{"compound": "4H-SiC", "system": "Cr incorporated on the Si sublattice, 4H polytype, charge +1, spin 1/2, on the hexagonal site of Si, about C1 symmetry, nucleus: C with 1 Cr at 1.89 Å and 3 Si at 1.90 to 1.92 Å, 1.89 Å from the atom with the most spin, mean of 3 alike", "method": "DD-PBE0 on HSE06 geometries", "isotropic HFCC for ¹³C [MHz]": -22.9, "anisotropic ¹³C HFC A_aniso (A∥ = A_iso + 2A_aniso) [MHz]": 2.04, "Voronoi spin population of the atom [electrons]": -0.041}